First-principles data

When Ga₂SSeTe (Cm) is calculated with HSE06, the computed smallest direct gap is 1.627 eV. As measured, unstrained Mg2Si (Fm-3m) has a smallest direct gap of 2.17 eV. We ran HSE06 on antifluorite Mg₂Si (-1.2% uniaxial strain along [001]) and found that its computed smallest direct gap is 2.584 eV, its energy relative to the unstrained cell is 1.155 meV/atom and its uniaxial stress, positive in tension is -1.458 GPa. When SiSSe (I212121) is calculated with rSCAN, the computed smallest direct gap is 2.925 eV. When NbRhSn (F-43m) (+1.5% uniaxial strain along [111]) is calculated with r2SCANh, the computed smallest direct gap is 1.552 eV. We ran HSE06 on ScAgSeTe (R-3m) (at 1 GPa) and found that its computed smallest direct gap is 2.121 eV. We ran HSEsol on NaS (R3m) and found that its computed smallest direct gap is 2.148 eV. We ran GW (G0W0 from r2SCAN) on CdZnSnO₄ (Imma) and found that its computed smallest direct gap is 2.012 eV. When InAl₃P₂As₂ (R3m) (-1% biaxial strain in the (0001) plane) is calculated with r2SCAN0, the computed smallest direct gap is 3.601 eV, the energy relative to the unstrained cell is 2.605 meV/atom and the mean in-plane stress, positive in tension is -1.866 GPa.